According to MACE-MPA-0 (machine-learned potential), Ti6Bi2P (P-62m) has an elastic constant C44 of 72.77 GPa, a Poisson's ratio (Hill average) of 0.285, a longitudinal speed of sound in a polycrystal of 4.999 km/s, a transverse speed of sound in a polycrystal of 2.743 km/s and an elastic Debye temperature of 347.3 K.

At the PET-OMat-S (machine-learned potential) level, Nb₃Ta₄ (No. 139) shows an elastic constant C44 of 12.27 GPa, a Poisson's ratio (Hill average) of 0.446, a longitudinal speed of sound in a polycrystal of 3.969 km/s, a transverse speed of sound in a polycrystal of 1.236 km/s and an elastic Debye temperature of 159.1 K.

According to PET-OMat-S (machine-learned potential), Rh₃IrZr₂ (No. 166) has an elastic constant C44 of 84.24 GPa, a Poisson's ratio (Hill average) of 0.305, a longitudinal speed of sound in a polycrystal of 5.395 km/s, a transverse speed of sound in a polycrystal of 2.857 km/s and an elastic Debye temperature of 371.7 K.

According to PET-OMat-S+D3(BJ) (machine-learned potential), CuSbSeTe (No. 166) has an elastic constant C44 of 9.66 GPa and a Poisson's ratio (Hill average) of 0.344.

At the PET-OMat-S (machine-learned potential) level, GePb₄C₄Sn (No. 82) shows an elastic constant C44 of 60.95 GPa, a Poisson's ratio (Hill average) of 0.231, a longitudinal speed of sound in a polycrystal of 4.006 km/s, a transverse speed of sound in a polycrystal of 2.369 km/s and an elastic Debye temperature of 284.2 K.

According to PBEsol, IrRe₃ (No. 221) has an elastic constant C44 of 293.8 GPa, a Poisson's ratio (Hill average) of 0.267, a longitudinal speed of sound in a polycrystal of 5.704 km/s, a transverse speed of sound in a polycrystal of 3.215 km/s and an elastic Debye temperature of 437.8 K.

According to PET-OMat-S (machine-learned potential), Ga₂Au₂HfMg₂ (No. 166) has an elastic constant C44 of 43.44 GPa, a Poisson's ratio (Hill average) of 0.287, a longitudinal speed of sound in a polycrystal of 3.870 km/s, a transverse speed of sound in a polycrystal of 2.114 km/s and an elastic Debye temperature of 263.1 K.

According to PET-OMat-S (machine-learned potential), Mg₈S₅Se₂Te (No. 156) has an elastic constant C44 of 14.46 GPa, a Poisson's ratio (Hill average) of 0.340, a longitudinal speed of sound in a polycrystal of 5.178 km/s, a transverse speed of sound in a polycrystal of 2.550 km/s and an elastic Debye temperature of 290.3 K.

According to MACE-MPA-0+D3(BJ) (machine-learned potential), CsMg4SbAs2 (P4/mmm) has an elastic constant C44 of 12.70 GPa, a Poisson's ratio (Hill average) of 0.250, a longitudinal speed of sound in a polycrystal of 3.615 km/s, a transverse speed of sound in a polycrystal of 2.087 km/s and an elastic Debye temperature of 227.9 K.

According to PBEsol, Sc5Co4In (P4/mmm) has an elastic constant C44 of 56.76 GPa, a largest spin moment on one atom of 0.542 μB, a Poisson's ratio (Hill average) of 0.311, a longitudinal speed of sound in a polycrystal of 5.351 km/s, a transverse speed of sound in a polycrystal of 2.800 km/s and an elastic Debye temperature of 370.2 K.

At the PET-OMAD-S (machine-learned potential) level, Ga₄MoVTi (No. 119) shows an elastic constant C44 of 78.33 GPa, a Poisson's ratio (Hill average) of 0.249, a longitudinal speed of sound in a polycrystal of 5.813 km/s, a transverse speed of sound in a polycrystal of 3.358 km/s and an elastic Debye temperature of 450.7 K.

At the PET-OMat-S (machine-learned potential) level, Co₅Rh₄ (No. 139) shows an elastic constant C44 of 146.5 GPa, a Poisson's ratio (Hill average) of 0.114, a longitudinal speed of sound in a polycrystal of 4.769 km/s, a transverse speed of sound in a polycrystal of 3.147 km/s and an elastic Debye temperature of 443.6 K.

According to SevenNet-l3i5 (machine-learned potential), MnFe₅Si₂ (No. 115) has an elastic constant C44 of 141.5 GPa, a Poisson's ratio (Hill average) of 0.369, a longitudinal speed of sound in a polycrystal of 6.671 km/s, a transverse speed of sound in a polycrystal of 3.039 km/s and an elastic Debye temperature of 459.8 K.

According to Stillinger-Weber (force field), Cd7ZnS6Se2 (P3m1) has an elastic constant C44 of 36.19 GPa, a Poisson's ratio (Hill average) of 0.238, a longitudinal speed of sound in a polycrystal of 4.776 km/s, a transverse speed of sound in a polycrystal of 2.800 km/s and an elastic Debye temperature of 316.5 K.

According to MACE-MPA-0 (machine-learned potential), Ga₆AuCa (No. 123) has an elastic constant C44 of 24.57 GPa, a Poisson's ratio (Hill average) of 0.347, a longitudinal speed of sound in a polycrystal of 3.433 km/s, a transverse speed of sound in a polycrystal of 1.662 km/s and an elastic Debye temperature of 203.2 K.

According to PET-OMat-S (machine-learned potential), Ni₃Pt₃Fe (No. 160) has an elastic constant C44 of 64.33 GPa, a Poisson's ratio (Hill average) of 0.327, a longitudinal speed of sound in a polycrystal of 4.663 km/s, a transverse speed of sound in a polycrystal of 2.364 km/s and an elastic Debye temperature of 332.7 K.